Calculated properties

[HISS] HfSnGe2O8 (010) surface (Imm2), 9.9 Å thick: electron affinity = 4.51 eV
[r²SCAN+D3(BJ)] Cs2NaVO4 (P21/m), (010) surface, 12.3 Å film (remark: doubtful: it includes the strain energy of another functional's geometry): surface energy γ = 0.46 J/m²
[HSE] PtNi8 (I4/mmm), (110) surface, 10.6 Å film (remark: doubtful: the cells may be in different spin or electronic states, so their differences needn't come from the stated change): electron work function = 4.28 eV
[revTPSS] W2B2C (Imm2) (remark: doubtful: it includes the strain energy of another functional's geometry): excess enthalpy over a mechanical mixture of Imm2 W2B3 and Imm2 W2C3 = 222.9 meV/atom